Calculated properties

formula & space group & system & theory & result \\
\hline
Ca3La2 & R-3m, No. 166 & at 4 GPa & DFT (r2SCAN) & lattice constant a 3.654 Å; lattice constant c 45.41 Å; density 3.777 g/cm³; mean distance to the nearest neighbour 3.597 Å; shortest distance from Ca to its first shell of neighbours 3.654 Å; longest distance from Ca to its first shell of neighbours 3.741 Å \\
ZnPbSn2P3Sb & P1, No. 1 & +0.5% biaxial strain in the (100) plane & DFT (r2SCAN) & lattice constant a 5.968 Å; lattice constant b 6.220 Å; lattice constant c 6.921 Å; density 5.463 g/cm³; mean distance to the nearest neighbour 2.537 Å; shortest distance from Pb to its first shell of neighbours 2.827 Å \\
Zr2PS2 & C2/m, No. 12 & - & r2SCAN+D3(BJ) & lattice constant a 6.360 Å; lattice constant b 3.674 Å; lattice constant c 9.155 Å; density 4.429 g/cm³; mean distance to the nearest neighbour 2.577 Å; mean distance from S to its 3 nearest neighbours 2.563 Å \\
K3SbTe3 & R3m, No. 160 & - & DFT (r2SCAN) & lattice constant a 11.66 Å; lattice constant c 7.151 Å; density 3.679 g/cm³; mean distance to the nearest neighbour 3.112 Å \\
ScInZnSe3 & Cmcm, No. 63 & +2% biaxial strain in the (010) plane & DFT (r2SCAN) & lattice constant a 4.018 Å; lattice constant b 14.28 Å; lattice constant c 10.64 Å; density 5.027 g/cm³; mean distance to the nearest neighbour 2.637 Å; shortest distance from Se to its first shell of neighbours 2.425 Å \\
Nb2Sn & Fmmm, No. 69 & - & DFT (r2SCAN) & lattice constant a 5.022 Å; lattice constant b 5.023 Å; lattice constant c 9.108 Å; density 8.804 g/cm³; mean distance to the nearest neighbour 2.903 Å; mean distance from Nb to its 14 nearest neighbours 3.121 Å \\
LiZrCu4 & F-43m, No. 216 & - & DFT (r2SCAN) & lattice constant a 6.916 Å; density 7.076 g/cm³; mean distance to the nearest neighbour 2.574 Å \\
B3N2As & I-4m2, No. 119 & +1.5% uniaxial strain along [110] & DFT (r2SCAN) & lattice constant a 2.863 Å; lattice constant c 12.11 Å; density 4.527 g/cm³; mean distance to the nearest neighbour 1.713 Å; shortest distance from N to its first shell of neighbours 1.663 Å; longest distance from N to its first shell of neighbours 1.667 Å \\
CsK2Rb2F5 & C2/m, No. 12 & -1% uniaxial strain along [001] & DFT (r2SCAN) & lattice constant a 13.18 Å; lattice constant b 3.948 Å; lattice constant c 9.581 Å; density 3.636 g/cm³; mean distance to the nearest neighbour 2.717 Å; shortest distance from K to its first shell of neighbours 2.650 Å \\
Al4PAs3 & P-4m2, No. 115 & - & DFT (r2SCAN) & lattice constant a 3.978 Å; lattice constant c 11.24 Å; density 3.394 g/cm³; mean distance to the nearest neighbour 2.429 Å \\
NbRh2Al3 & P4/mmm & - & DFT (r2SCAN) & lattice constant a 2.950 Å; lattice constant c 9.889 Å; density 7.325 g/cm³; mean distance to the nearest neighbour 2.612 Å; mean distance from Nb to its 12 nearest neighbours 2.887 Å \\
MgZnO2 & P4/mmm & -1.5% uniaxial strain along [110] & DFT (r2SCAN) & lattice constant a 2.986 Å; lattice constant c 4.255 Å; density 5.329 g/cm³; mean distance to the nearest neighbour 2.090 Å; shortest distance from O to its first shell of neighbours 2.090 Å; longest distance from O to its first shell of neighbours 2.132 Å \\